Relaxed structures from a DFT study of an ordered alloy with V on 1 of 16 Mo sites in Mo (Im-3m); neutral Mo15V cell of symmetry Pm-3m, in tension along [100]

They can include metastable forms, forms that only their symmetry keeps from distorting, and reference structures, such as a clean host or a free molecule. Many lattices were held, and may come from another functional.

The crystal with its guest (Mo15V), relaxed in r2SCAN with the lattice free:
{"group": "Pm-3m", "cell": {"a": 6.283}, "sites": [["Mo", "1b", 0.5, 0.5, 0.5], ["Mo", "3c", 0, 0.5, 0.5], ["Mo", "3d", 0, 0, 0.5], ["Mo", "8g", 0.2488, 0.2488, 0.2488], ["V", "1a", 0, 0, 0]]}

The crystal with its guest (Mo15V), relaxed in r2SCAN with its tensile strain held at 1% and its other strains free:
{"group": "P4/mmm", "cell": {"a": 6.267, "c": 6.346}, "sites": [["Mo", "1b", 0, 0, 0.5], ["Mo", "1c", 0.5, 0.5, 0], ["Mo", "1d", 0.5, 0.5, 0.5], ["Mo", "2e", 0, 0.5, 0.5], ["Mo", "2f", 0, 0.5, 0], ["Mo", "8r", 0.2489, 0.2489, 0.2488], ["V", "1a", 0, 0, 0]]}

The crystal with its guest (Mo15V), relaxed in r2SCAN with its tensile strain held at 2.5% and its other strains free:
{"group": "P4/mmm", "cell": {"a": 6.244, "c": 6.44}, "sites": [["Mo", "1b", 0, 0, 0.5], ["Mo", "1c", 0.5, 0.5, 0], ["Mo", "1d", 0.5, 0.5, 0.5], ["Mo", "2e", 0, 0.5, 0.5], ["Mo", "2f", 0, 0.5, 0], ["Mo", "8r", 0.2489, 0.2489, 0.2488], ["V", "1a", 0, 0, 0]]}

The crystal with its guest (Mo15V), relaxed in r2SCAN with its tensile strain held at 5% and its other strains free:
{"group": "P4/mmm", "cell": {"a": 6.207, "c": 6.597}, "sites": [["Mo", "1b", 0, 0, 0.5], ["Mo", "1c", 0.5, 0.5, 0], ["Mo", "1d", 0.5, 0.5, 0.5], ["Mo", "2e", 0, 0.5, 0.5], ["Mo", "2f", 0, 0.5, 0], ["Mo", "8r", 0.249, 0.249, 0.2487], ["V", "1a", 0, 0, 0]]}

The crystal with its guest (Mo15V), relaxed in r2SCAN with its tensile strain held at 7.5% and its other strains free:
{"group": "P4/mmm", "cell": {"a": 6.171, "c": 6.754}, "sites": [["Mo", "1b", 0, 0, 0.5], ["Mo", "1c", 0.5, 0.5, 0], ["Mo", "1d", 0.5, 0.5, 0.5], ["Mo", "2e", 0, 0.5, 0.5], ["Mo", "2f", 0, 0.5, 0], ["Mo", "8r", 0.249, 0.249, 0.2486], ["V", "1a", 0, 0, 0]]}

The crystal with its guest (Mo15V), relaxed in r2SCAN with its tensile strain held at 10% and its other strains free:
{"group": "P4/mmm", "cell": {"a": 6.13, "c": 6.911}, "sites": [["Mo", "1b", 0, 0, 0.5], ["Mo", "1c", 0.5, 0.5, 0], ["Mo", "1d", 0.5, 0.5, 0.5], ["Mo", "2e", 0, 0.5, 0.5], ["Mo", "2f", 0, 0.5, 0], ["Mo", "8r", 0.2489, 0.2489, 0.2481], ["V", "1a", 0, 0, 0]]}

The crystal with its guest (Mo15V), relaxed in r2SCAN with its tensile strain held at 15% and its other strains free:
{"group": "P4/mmm", "cell": {"a": 6.021, "c": 7.226}, "sites": [["Mo", "1b", 0, 0, 0.5], ["Mo", "1c", 0.5, 0.5, 0], ["Mo", "1d", 0.5, 0.5, 0.5], ["Mo", "2e", 0, 0.5, 0.5], ["Mo", "2f", 0, 0.5, 0], ["Mo", "8r", 0.2487, 0.2487, 0.2435], ["V", "1a", 0, 0, 0]]}

The crystal with its guest (Mo15V), relaxed in r2SCAN with its tensile strain held at 17.5% and its other strains free:
{"group": "P4/mmm", "cell": {"a": 5.964, "c": 7.383}, "sites": [["Mo", "1b", 0, 0, 0.5], ["Mo", "1c", 0.5, 0.5, 0], ["Mo", "1d", 0.5, 0.5, 0.5], ["Mo", "2e", 0, 0.5, 0.5], ["Mo", "2f", 0, 0.5, 0], ["Mo", "8r", 0.2487, 0.2487, 0.2393], ["V", "1a", 0, 0, 0]]}

The crystal with its guest (Mo15V), relaxed in r2SCAN with its tensile strain held at 12.5% and its other strains free:
{"group": "P4/mmm", "cell": {"a": 6.08, "c": 7.068}, "sites": [["Mo", "1b", 0, 0, 0.5], ["Mo", "1c", 0.5, 0.5, 0], ["Mo", "1d", 0.5, 0.5, 0.5], ["Mo", "2e", 0, 0.5, 0.5], ["Mo", "2f", 0, 0.5, 0], ["Mo", "8r", 0.2488, 0.2488, 0.2462], ["V", "1a", 0, 0, 0]]}

The crystal with its guest (Mo15V), relaxed in PBEsol with the lattice free:
{"group": "Pm-3m", "cell": {"a": 6.241}, "sites": [["Mo", "1b", 0.5, 0.5, 0.5], ["Mo", "3c", 0, 0.5, 0.5], ["Mo", "3d", 0, 0, 0.5], ["Mo", "8g", 0.2487, 0.2487, 0.2487], ["V", "1a", 0, 0, 0]]}

The crystal with its guest (Mo15V), relaxed in PBEsol with its tensile strain held at 1% and its other strains free:
{"group": "P4/mmm", "cell": {"a": 6.225, "c": 6.304}, "sites": [["Mo", "1b", 0, 0, 0.5], ["Mo", "1c", 0.5, 0.5, 0], ["Mo", "1d", 0.5, 0.5, 0.5], ["Mo", "2e", 0, 0.5, 0.5], ["Mo", "2f", 0, 0.5, 0], ["Mo", "8r", 0.2487, 0.2487, 0.2487], ["V", "1a", 0, 0, 0]]}

The crystal with its guest (Mo15V), relaxed in PBEsol with its tensile strain held at 2.5% and its other strains free:
{"group": "P4/mmm", "cell": {"a": 6.201, "c": 6.397}, "sites": [["Mo", "1b", 0, 0, 0.5], ["Mo", "1c", 0.5, 0.5, 0], ["Mo", "1d", 0.5, 0.5, 0.5], ["Mo", "2e", 0, 0.5, 0.5], ["Mo", "2f", 0, 0.5, 0], ["Mo", "8r", 0.2488, 0.2488, 0.2486], ["V", "1a", 0, 0, 0]]}

The crystal with its guest (Mo15V), relaxed in PBEsol with its tensile strain held at 5% and its other strains free:
{"group": "P4/mmm", "cell": {"a": 6.161, "c": 6.553}, "sites": [["Mo", "1b", 0, 0, 0.5], ["Mo", "1c", 0.5, 0.5, 0], ["Mo", "1d", 0.5, 0.5, 0.5], ["Mo", "2e", 0, 0.5, 0.5], ["Mo", "2f", 0, 0.5, 0], ["Mo", "8r", 0.2489, 0.2489, 0.2485], ["V", "1a", 0, 0, 0]]}

The crystal with its guest (Mo15V), relaxed in PBEsol with its tensile strain held at 7.5% and its other strains free:
{"group": "P4/mmm", "cell": {"a": 6.124, "c": 6.709}, "sites": [["Mo", "1b", 0, 0, 0.5], ["Mo", "1c", 0.5, 0.5, 0], ["Mo", "1d", 0.5, 0.5, 0.5], ["Mo", "2e", 0, 0.5, 0.5], ["Mo", "2f", 0, 0.5, 0], ["Mo", "8r", 0.2489, 0.2489, 0.2483], ["V", "1a", 0, 0, 0]]}

The crystal with its guest (Mo15V), relaxed in PBEsol with its tensile strain held at 10% and its other strains free:
{"group": "P4/mmm", "cell": {"a": 6.082, "c": 6.865}, "sites": [["Mo", "1b", 0, 0, 0.5], ["Mo", "1c", 0.5, 0.5, 0], ["Mo", "1d", 0.5, 0.5, 0.5], ["Mo", "2e", 0, 0.5, 0.5], ["Mo", "2f", 0, 0.5, 0], ["Mo", "8r", 0.2488, 0.2488, 0.2475], ["V", "1a", 0, 0, 0]]}

The crystal with its guest (Mo15V), relaxed in PBEsol with its tensile strain held at 15% and its other strains free:
{"group": "P4/mmm", "cell": {"a": 5.97, "c": 7.177}, "sites": [["Mo", "1b", 0, 0, 0.5], ["Mo", "1c", 0.5, 0.5, 0], ["Mo", "1d", 0.5, 0.5, 0.5], ["Mo", "2e", 0, 0.5, 0.5], ["Mo", "2f", 0, 0.5, 0], ["Mo", "8r", 0.2487, 0.2487, 0.2419], ["V", "1a", 0, 0, 0]]}

The crystal with its guest (Mo15V), relaxed in PBEsol with its tensile strain held at 13.75% and its other strains free:
{"group": "P4/mmm", "cell": {"a": 6.0, "c": 7.099}, "sites": [["Mo", "1b", 0, 0, 0.5], ["Mo", "1c", 0.5, 0.5, 0], ["Mo", "1d", 0.5, 0.5, 0.5], ["Mo", "2e", 0, 0.5, 0.5], ["Mo", "2f", 0, 0.5, 0], ["Mo", "8r", 0.2487, 0.2487, 0.2435], ["V", "1a", 0, 0, 0]]}

The crystal with its guest (Mo15V), relaxed in PBEsol with its tensile strain held at 12.5% and its other strains free:
{"group": "P4/mmm", "cell": {"a": 6.03, "c": 7.021}, "sites": [["Mo", "1b", 0, 0, 0.5], ["Mo", "1c", 0.5, 0.5, 0], ["Mo", "1d", 0.5, 0.5, 0.5], ["Mo", "2e", 0, 0.5, 0.5], ["Mo", "2f", 0, 0.5, 0], ["Mo", "8r", 0.2487, 0.2487, 0.245], ["V", "1a", 0, 0, 0]]}

The crystal with its guest (Mo15V), relaxed in PBEsol with its tensile strain held at 11.25% and its other strains free:
{"group": "P4/mmm", "cell": {"a": 6.057, "c": 6.943}, "sites": [["Mo", "1b", 0, 0, 0.5], ["Mo", "1c", 0.5, 0.5, 0], ["Mo", "1d", 0.5, 0.5, 0.5], ["Mo", "2e", 0, 0.5, 0.5], ["Mo", "2f", 0, 0.5, 0], ["Mo", "8r", 0.2488, 0.2488, 0.2463], ["V", "1a", 0, 0, 0]]}

The crystal with its guest (Mo15V), relaxed in RPBE with the lattice free:
{"group": "Pm-3m", "cell": {"a": 6.333}, "sites": [["Mo", "1b", 0.5, 0.5, 0.5], ["Mo", "3c", 0, 0.5, 0.5], ["Mo", "3d", 0, 0, 0.5], ["Mo", "8g", 0.2489, 0.2489, 0.2489], ["V", "1a", 0, 0, 0]]}

The crystal with its guest (Mo15V), relaxed in RPBE with its tensile strain held at 1% and its other strains free:
{"group": "P4/mmm", "cell": {"a": 6.317, "c": 6.396}, "sites": [["Mo", "1b", 0, 0, 0.5], ["Mo", "1c", 0.5, 0.5, 0], ["Mo", "1d", 0.5, 0.5, 0.5], ["Mo", "2e", 0, 0.5, 0.5], ["Mo", "2f", 0, 0.5, 0], ["Mo", "8r", 0.249, 0.249, 0.2489], ["V", "1a", 0, 0, 0]]}

The crystal with its guest (Mo15V), relaxed in RPBE with its tensile strain held at 2.5% and its other strains free:
{"group": "P4/mmm", "cell": {"a": 6.293, "c": 6.491}, "sites": [["Mo", "1b", 0, 0, 0.5], ["Mo", "1c", 0.5, 0.5, 0], ["Mo", "1d", 0.5, 0.5, 0.5], ["Mo", "2e", 0, 0.5, 0.5], ["Mo", "2f", 0, 0.5, 0], ["Mo", "8r", 0.249, 0.249, 0.2489], ["V", "1a", 0, 0, 0]]}

The crystal with its guest (Mo15V), relaxed in RPBE with its tensile strain held at 5% and its other strains free:
{"group": "P4/mmm", "cell": {"a": 6.254, "c": 6.649}, "sites": [["Mo", "1b", 0, 0, 0.5], ["Mo", "1c", 0.5, 0.5, 0], ["Mo", "1d", 0.5, 0.5, 0.5], ["Mo", "2e", 0, 0.5, 0.5], ["Mo", "2f", 0, 0.5, 0], ["Mo", "8r", 0.249, 0.249, 0.2488], ["V", "1a", 0, 0, 0]]}

The crystal with its guest (Mo15V), relaxed in RPBE with its tensile strain held at 7.5% and its other strains free:
{"group": "P4/mmm", "cell": {"a": 6.217, "c": 6.808}, "sites": [["Mo", "1b", 0, 0, 0.5], ["Mo", "1c", 0.5, 0.5, 0], ["Mo", "1d", 0.5, 0.5, 0.5], ["Mo", "2e", 0, 0.5, 0.5], ["Mo", "2f", 0, 0.5, 0], ["Mo", "8r", 0.249, 0.249, 0.2486], ["V", "1a", 0, 0, 0]]}

The crystal with its guest (Mo15V), relaxed in RPBE with its tensile strain held at 10% and its other strains free:
{"group": "P4/mmm", "cell": {"a": 6.175, "c": 6.966}, "sites": [["Mo", "1b", 0, 0, 0.5], ["Mo", "1c", 0.5, 0.5, 0], ["Mo", "1d", 0.5, 0.5, 0.5], ["Mo", "2e", 0, 0.5, 0.5], ["Mo", "2f", 0, 0.5, 0], ["Mo", "8r", 0.249, 0.249, 0.248], ["V", "1a", 0, 0, 0]]}

The crystal with its guest (Mo15V), relaxed in RPBE with its tensile strain held at 15% and its other strains free:
{"group": "P4/mmm", "cell": {"a": 6.062, "c": 7.282}, "sites": [["Mo", "1b", 0, 0, 0.5], ["Mo", "1c", 0.5, 0.5, 0], ["Mo", "1d", 0.5, 0.5, 0.5], ["Mo", "2e", 0, 0.5, 0.5], ["Mo", "2f", 0, 0.5, 0], ["Mo", "8r", 0.2488, 0.2488, 0.2427], ["V", "1a", 0, 0, 0]]}

The crystal with its guest (Mo15V), relaxed in RPBE with its tensile strain held at 12.5% and its other strains free:
{"group": "P4/mmm", "cell": {"a": 6.123, "c": 7.124}, "sites": [["Mo", "1b", 0, 0, 0.5], ["Mo", "1c", 0.5, 0.5, 0], ["Mo", "1d", 0.5, 0.5, 0.5], ["Mo", "2e", 0, 0.5, 0.5], ["Mo", "2f", 0, 0.5, 0], ["Mo", "8r", 0.2489, 0.2489, 0.2457], ["V", "1a", 0, 0, 0]]}

The crystal with its guest (Mo15V), relaxed in RPBE with its tensile strain held at 11.25% and its other strains free:
{"group": "P4/mmm", "cell": {"a": 6.15, "c": 7.045}, "sites": [["Mo", "1b", 0, 0, 0.5], ["Mo", "1c", 0.5, 0.5, 0], ["Mo", "1d", 0.5, 0.5, 0.5], ["Mo", "2e", 0, 0.5, 0.5], ["Mo", "2f", 0, 0.5, 0], ["Mo", "8r", 0.2489, 0.2489, 0.2469], ["V", "1a", 0, 0, 0]]}
